Simulation summary

Q: What does r2SCAN ΔSCF on r2SCAN+rVV10 geometries give for a Se atom (in HSe; bonded to H, and to Si and Co of the surface) of reacted H2Se (split into HSe (on Co and Si) and H (on Co)) on (111)-oriented CoSi2 with a bare surface ending in the atomic planes Si, Co, Si (adsorbate coverage of 0.91 per nm²) (remark: not checked against measurements; other products may be lower)?
A: The XPS chemical shift of Se 3d5/2 vs. Se bonded to 2 H in H2Se(g) (adsorbate-free surface work function added) is -2.25 eV, the initial-state Se 3d5/2 CLS vs Se bonded to 2 H in H2Se(g), after adding Φ of the adsorbate-free surface is 1.53 eV and the screening contribution to the Se 3d5/2 binding energy shift with respect to Se bound to 2 H in gaseous H2Se, with the work function of the adsorbate-free surface added is -3.78 eV.